Calculations on pyrochlore Nd₂Sn₂O₇ with DD-RSH-CAM (remark: 4f levels left out) yield a calculated DD-RSH-CAM minimum direct gap minus fundamental gap of 0.00 eV.
In experiments on GaPO4 (trigonal, P3121), the density is 3.567 g/cm³. Calculations on tetragonal GaPO₄ [No. 82] (NSP calculation) with r²SCAN yield a mass density of 3.07 g/cm3 and a cohesive energy of 5.24 eV per atom.
With RPBE, we obtain for the (0 0 1) orthorhombic HfTa₃B₄ surface [No. 25] (slab: large) a ΔE_H (RPBE) of -0.904 eV.
Calculations on hexagonal VSe₂ [No. 194] (NSP calculation) with r²SCAN+rVV10 yield a calculated E_gap of 0.00 eV.
With r²SCAN, we obtain for orthorhombic YRh₄Ge₂ [No. 62] a mass density of 9.86 g/cm3, an energy above the lowest-energy combination of other phases of -10 meV per atom, a cohesive energy of 5.60 eV per atom and a total density of states (TDOS) at EF of 0.37 per eV per atom.
Calculations on double perovskite Ba₂CoMoO₆ with r²SCAN+U yield a magnetization M of 0.00 μB/atom.
With r²SCAN, we obtain for the (0 1 5) orthorhombic V₅AlC₂ surface [No. 71] a work function Φ of 3.75 eV.
With r²SCAN, we obtain for the (0 2 1) monoclinic Al₇BN₈ surface [No. 8] a surface energy of 2.15 J m-2.